Computed values

Mg4CuZn in No. 97, (100) surface plane, 16.4 Å film | optB88-vdW | electron work function: 3.78 eV
CdHg2Zn2Se5 in F222 | HSE | computed width of the largest electronic gap close to EF: 0.943 eV | computed energy gap between occupied and unoccupied states: 0.943 eV
Li2CdTl in No. 216 | LDA | density of states N(E) averaged over approximately EF ± 0.2 eV: 0.251 states/eV per atom | average Fermi velocity: 11.06 10⁵ m/s
Hf4FeSi in No. 124, (101) surface plane, 8.2 Å film | r2SCAN+rVV10 | surface energy per unit area: 2.33 J m-2
Sc2Pt3CuSi4 in No. 115 | r²SCAN | density of states N(E) averaged over approximately EF ± 0.4 eV: 0.425 states/eV per atom
Ag3CuCo2Sn2 in No. 166, neutral V_Co, 32-atom cell, from the pure elements | vdW-DF-C09 (remark: doubtful: it includes the strain energy of another functional's geometry) | formation enthalpy: -0.43 eV
Mn2Co in No. 141, (001) surface plane, 20.8 Å film | GGA-PBEsol (remark: not the ground state; doubtful) | density of states N(E) averaged over approximately EF ± 0.2 eV: 0.992 states/eV per atom | spin polarisation of the electronic states near the Fermi level: 6.60 % | largest single-site spin moment (m_max): 3.191 μB
Y2Pt9Sb in P4/mmm, Bi substituting for Sb, 1 in 4 | r²SCAN | ΔE_sub: 0.68 eV
Cr8Ru5 in No. 166, (10-11) surface plane, 3.9 Å film | r²SCAN | density of states N(E) averaged over approximately EF ± 0.2 eV: 0.998 states/eV per atom
WN2 (tungsten dinitride) in No. 181, (11-20) surface plane, 9.7 Å film | r²SCAN | electron work function: 5.32 eV
Sr2CaGa2Ge2 in No. 71, (010) surface plane, 6.9 Å film | r2SCAN-L (remark: doubtful: it includes the strain energy of another functional's geometry) | surface energy per unit area: 0.92 J m-2
CsCl-type PdIn, W_In, 1 in 16 | r²SCAN | density of states N(E) averaged over approximately EF ± 0.4 eV: 0.456 states/eV per atom
SnGa4O7 in No. 31, Ge_Sn, 1 in 4 | GGA-PBEsol | computed width of the largest electronic gap close to EF: 2.620 eV | computed energy gap between occupied and unoccupied states: 2.620 eV
ZrIrPdAl in F-43m | r²SCAN | density of states N(E) averaged over approximately EF ± 0.4 eV: 0.542 states/eV per atom
UPS in No. 129, neutral P_S, 24-atom cell | GGA-PBEsol | mean outward relaxation of the nearest neighbours around the defect: -0.009 Å | largest atomic shift in the host crystal: 0.054 Å
MgZnHfO4 in Cm | WC | ΔH_mix relative to Zn2HfO4 (C2/m) and Mg2HfO4 (C2/m): 3.375 meV atom⁻¹
SnGe2 in No. 63, (110) surface plane, 8.2 Å film, hydrogen-capped | HSE | ionization potential: 4.93 eV
Sc2Cu2In in P4/mbm, (101) surface, 12.3 Å film | AM05 | electron work function: 2.88 eV
Sc2I3 in No. 12, neutral V_Sc (4-fold site), 30-atom cell | r2SCAN+D3(BJ)-ATM | net spin magnetic moment per cell: 3 μB | largest single-site spin moment (m_max): 0.356 μB
ScZrTe in No. 129, (100) surface plane, 12.2 Å film | HISS | computed bandgap: 0.00 eV
TlCuBiCl6 in No. 5, neutral O_i, 27-atom cell | GGA-PBEsol | net spin magnetic moment per cell: 3 μB | largest single-site spin moment (m_max): 0.495 μB
Ni3Si (trinickel silicide) in No. 139, (100) surface plane, 5.2 Å film | r2SCAN+rVV10 | electron work function: 4.92 eV
Y6P5As in No. 12 | HSE | density of states N(E) averaged over approximately EF ± 0.4 eV: 0.056 states/eV per atom
InAl5 in No. 123, Zn_Al (site 1 of 3), 1 in 20 | r2SCAN+SOC (remark: doubtful: the k-mesh, or the interpolation on it, may be too coarse) | density of states N(E) averaged over approximately EF ± 0.4 eV: 0.364 states/eV per atom